We ran r2SCAN on Sn6PtY2 (Cmmm, orthorhombic) and found that its bulk modulus B is 70 GPa.
When SnNi2Ge (Pmmn, orthorhombic) is calculated with r2SCAN, the bulk modulus B is 137 GPa.
When Fe8Sr11BaO24 (P4mm, tetragonal) is calculated with r2SCAN+U, the bulk modulus B is 120 GPa.
We ran r2SCAN on TaLa2N2S2 (I4/mmm, tetragonal) and found that its bulk modulus B is 128 GPa.
When Zn3CdSb2N6 (P21, monoclinic) is calculated with r2SCAN+rVV10, the bulk modulus B is 144 GPa.
We ran r2SCAN on Ti2HgOTe2 (P4/mmm, tetragonal) and found that its bulk modulus B is 28 GPa.
We ran r2SCAN on strontium dioxide (SrO2) (I4/mmm, tetragonal) and found that its bulk modulus B is 87 GPa.
We ran r2SCAN+rVV10 on Ga2ZnGe2Te2S (P-3m1, trigonal) and found that its bulk modulus B is 36 GPa.